Pt7Ge in No. 225, (111)-oriented surface by r2SCAN meta-GGA → surface energy 1.48 J/m²
BiMg2O2(AsO4) in No. 63, (201)-oriented surface by r2SCAN meta-GGA → surface energy 0.90 J/m²
Mn4Rh3Ga2 in No. 2, (010)-oriented surface by r2SCAN meta-GGA → surface energy 1.59 J/m²
stannite Ag2CdGeSe4, (001)-oriented surface by r2SCAN+rVV10 → surface energy 0.35 J/m²
LuFe4Ge2 in Pnnm, (120) surface by r2SCAN meta-GGA → surface energy 1.74 J/m²
Ba8Sr7Bi8In8ZrO48 in P1, (01-2) surface by r2SCAN meta-GGA → surface energy 1.06 J/m²
YSn2 in Cmcm, (021) surface by GGA-PBEsol → surface energy 1.02 J/m²
Hf6Co16Ge7 in Fm-3m, (111) surface by r2SCAN meta-GGA → surface energy 2.13 J/m²
ZnInGeAs3 in No. 8, (51-2)-oriented surface by r2SCAN meta-GGA → surface energy 0.63 J/m²
Ba2Sc2O5 in No. 46, (211)-oriented surface by r2SCAN meta-GGA → surface energy 0.95 J/m²
Ho2AlSi2 in No. 71, (031)-oriented surface by r2SCAN meta-GGA → surface energy 1.36 J/m²
Sc3AsS2 in Immm, (010) surface by r2SCAN meta-GGA → surface energy 0.66 J/m²
Y6VO12 in No. 148, (0001)-oriented surface by r2SCAN meta-GGA → surface energy 0.84 J/m²
CsCl-type ScZn, (100)-oriented surface by r2SCAN meta-GGA → surface energy 1.64 J/m²
TiCoPt in No. 63, (111)-oriented surface by r2SCAN meta-GGA → surface energy 2.13 J/m²
Pt2Au in P-3m1, (01-11) surface by RPBE → surface energy 0.97 J/m²